Simulation summary

## the gas-phase ligand exchange MoOF4 + BCl3 → MoOClF3 + BCl2F
r2SCAN-D4//ωB97X-D3(BJ) results
remark: not checked against measurements
ΔH of reaction at 298 K: -40.7 kJ mol⁻¹

## Nb(CH3)3Cl2 + SiH3N(CH3)2 → Nb(N(CH3)2)(CH3)2Cl2 + SiH3CH3 (ligand exchange, gas phase)
r2SCAN-D4//ωB97X-D3(BJ) results
remark: not checked against measurements
ΔH of reaction at 298 K: -88.0 kJ mol⁻¹

## vapor-phase conversion of GeCl4 and In(CH3)3 into GeCl3CH3 and In(CH3)2Cl by exchange of ligands
CCSD(T)//ωB97X-D3(BJ) results
remark: not checked against measurements
ΔH of reaction at 298 K: -113.3 kJ mol⁻¹

## the gas-phase reaction Sc(MeCp)3 + NH3 → Sc(MeCp)2(NH2) + MeCpH
r2SCAN-D4//PBE0-D3(BJ) results
remark: not checked against measurements
enthalpy change of the reaction at 298 K: 9.9 kJ mol⁻¹

## gas-phase reaction between TiF4 and GeH3 yielding TiF3 and GeH3F by abstraction
CCSD(T)//ωB97X-D3(BJ) results
remark: the same calculation in ωB97M-V missed its lab check on transition metals' reaction enthalpies
ΔH of reaction at 298 K: 15.1 kJ mol⁻¹

## gas-phase proton-transfer reaction In(CH3)(NH2)2 + NH3 → In(NH2)3 + CH4
PW6B95-D3(BJ)//ωB97X-D3(BJ) results
ΔH of reaction at 298 K: -22.4 kJ mol⁻¹

## gas-phase ligand exchange Ni(dmap)2 + Si2H6 → NiH(dmap) + CH3N(CH3)CH2CH(CH3)OSiH2SiH3, dmap: 1-dimethylamino-2-propoxide
PW6B95-D3(BJ)//ωB97X-D3(BJ) results
remark: not checked against measurements
ΔH of reaction at 298 K: 81.0 kJ mol⁻¹

## gas-phase proton-transfer reaction Zr(NH2)3Cl + NH3 → Zr(NH2)4 + HCl
PW6B95-D3(BJ)//ωB97X-D3(BJ) results
remark: the same calculation in ωB97M-V missed its lab check on transition metals' reaction enthalpies
ΔH of reaction at 298 K: 116.2 kJ mol⁻¹

## gas-phase oxidative addition of CH4 to Pt(CH3)2(CO) to form PtH(CH3)3(CO)
PBE0-D3(BJ)//ωB97X-D3(BJ) results
remark: the same calculation in ωB97M-V missed its lab check on transition metals' reaction enthalpies; a species has a lower, rearranged form
ΔH of reaction at 298 K: 125.1 kJ mol⁻¹

## vapor-phase conversion of MoO2F2 and SiCl4 into MoO2ClF and SiCl3F by exchange of ligands
r2SCAN-D4//ωB97X-D3(BJ) results
remark: not checked against measurements
ΔH of reaction at 298 K: -51.9 kJ mol⁻¹

## gas-phase protolysis Pt(acac)2 + CH3CH(CH3)OH → Pt(CH3CH(CH3)O)(acac) + Hacac, Hacac: acetylacetone (enol), acac: acetylacetonate
r2SCAN-D4//ωB97X-D3(BJ) results
remark: the same calculation in ωB97M-V missed its lab check on transition metals' reaction enthalpies; a species has a lower, rearranged form
ΔH of reaction at 298 K: 153.5 kJ mol⁻¹

## gas-phase oxidative addition of SiHCl3 to Rh(CH2CHCH2)(CO) to form RhH(CH2CHCH2)(SiCl3)(CO)
PW6B95-D3(BJ)//ωB97X-D3(BJ) results
remark: the same calculation in ωB97M-V missed its lab check on transition metals' reaction enthalpies; the bond is only partly broken in the product
ΔH of reaction at 298 K: -147.5 kJ mol⁻¹

## gas-phase reaction between WCl5 and GeH3 yielding WCl4 and GeH3Cl by abstraction
ωB97M-V//ωB97X-D3(BJ) results
remark: this method missed its lab check on transition metals' reaction enthalpies; strong spin-orbit coupling is left out
ΔH of reaction at 298 K: -161.9 kJ mol⁻¹
Gibbs free energy of reaction at 100 °C and 1 bar: -164.5 kJ mol⁻¹
Gibbs free energy of reaction at 200 °C and 1 bar: -164.6 kJ mol⁻¹
Gibbs free energy of reaction at 300 °C and 1 bar: -164.6 kJ mol⁻¹
Gibbs free energy of reaction at 400 °C and 1 bar: -164.5 kJ mol⁻¹

## gas-phase oxidative addition of HCl to Pt(CH2CHCH2)2 to form PtH(CH2CHCH2)2Cl
PW6B95-D3(BJ)//ωB97X-D3(BJ) results
remark: the same calculation in ωB97M-V missed its lab check on transition metals' reaction enthalpies; a species has a lower, rearranged form
ΔH of reaction at 298 K: 21.0 kJ mol⁻¹

## the gas-phase insertion CuI + SiF2 → Cu(SiF2I)
PW6B95-D3(BJ)//ωB97X-D3(BJ) results
remark: the same calculation in ωB97M-V missed its lab check on transition metals' reaction enthalpies; a species has a lower, rearranged form
ΔH of reaction at 298 K: -114.6 kJ mol⁻¹

## gas-phase ligand exchange SiH(N(CH3)2)3 + Al(CH3)3 → SiH(CH3)(N(CH3)2)2 + Al(N(CH3)2)(CH3)2
r2SCAN-D4//ωB97X-D3(BJ) results
remark: not checked against measurements
ΔH of reaction at 298 K: -30.5 kJ mol⁻¹